Simulation summary

Crystal	System	Method	Remark	Enthalpy at 298 K relative to the separated reactants [kJ/mol]
gas-phase complex formed between HfI4 and HN(CH3)2 before protolysis releases HI and leaves Hf(N(CH3)2)I3	spin singlet	PW6B95-D3(BJ)//ωB97X-D3(BJ)	not checked against measurements	-96.8
complex of Sn(CH3)3Cl with Al(CH3)2Cl formed when Sn(CH3)2Cl2 and Al(CH3)3 exchange ligands in the gas phase	spin singlet	PW6B95-D3(BJ)//ωB97X-D3(BJ)	not checked against measurements	-130.1
pre-reactive complex for the oxidative addition reaction Pt(CH3)2(CO) + CH3OH → PtH(CH3O)(CH3)2(CO) in the gas phase	spin singlet	ωB97M-V//ωB97X-D3(BJ)	not checked against measurements	-73.8
reactant complex of the gas-phase oxidative addition Ir(EtCp) + Cl2 → Ir(EtCp)Cl2	triplet state	PBE0-D3(BJ)//ωB97X-D3(BJ)	not checked against measurements; strong spin-orbit coupling is left out	-16.3
product complex of the gas-phase abstraction MoH2Cp2 + F → MoHCp2 + HF	doublet state	r2SCAN-D4//ωB97X-D3(BJ)	not checked against measurements	-317.3
product-complex minimum on the gas-phase potential energy surface for the protolysis SiH3N(CH3)2 + CH3C(O)OH → SiH3OC(CH3)(O) + HN(CH3)2	spin singlet	ωB97M-V//ωB97X-D3(BJ)	not checked against measurements	-72.6
pre-reactive complex for the oxidative addition reaction CoH(PF3)3 + NH3 → CoH2(NH2)(PF3)3 in the gas phase	spin singlet	ωB97M-V//ωB97X-D3(BJ)	not checked against measurements	-139.1
reactant complex of the gas-phase ligand exchange YCp3 + Al(CH3)3 → Y(CH3)Cp2 + Al(CH3)2Cp	spin singlet	PW6B95-D3(BJ)//ωB97X-D3(BJ)	not checked against measurements	-43.1